Computed values

Compound, Space group, System, Theory, Remark, ΔE_sub [eV]
NiAs-type AlP, #194, "Co_Al center, 1 in 18", SevenNet-l3i5 (machine-learned potential), -, 0.1
Rh2Al5, #194, "Sn_Al center (next to 8 Al and 4 Rh), 1 in 20", HSE, doubtful: it includes the strain energy of another functional's geometry, 1.4
CaNi3CuB, #191, "Ag_Cu center, 1 in 6", GGA-PBEsol, -, 0.2
La2Cu4AlSn3, C222, "Zn substituting for Sn (4-fold site), 1 in 9", HSE, -, 0.6
BaZnOS, #156, "Cl_O center, 1 in 9", LAK, doubtful: it includes the strain energy of another functional's geometry, 3.0
Na2MnTeO6, #146, "Se_O center (3-fold site), 1 in 24", HSE, -, 3.3
Ga6N3As2Sb, #8, "Ge_Ga center (site 4 of 6), 1 in 18", MACE-MPA-0 (machine-learned potential), -, 0.8
ScW2Al4, #139, "Sn_Al center, 1 in 16", r²SCAN, -, 1.1
Bi2O2Te, #139, "In_Bi center, 1 in 10", r²SCAN, -, -0.3
bcc Fe, #229, "vanadium on a lattice site, 1 in 32", r²SCAN, doubtful, -0.6
Hf2Zr3Sb3, #193, "Ti_Hf center, 1 in 8", PET-OMAD-S (machine-learned potential), -, -0.2
Ni2AgAl3, P3m1, "Cu substituting for Ni (6-fold site), 1 in 8", PET-OMat-S (machine-learned potential), -, 0.6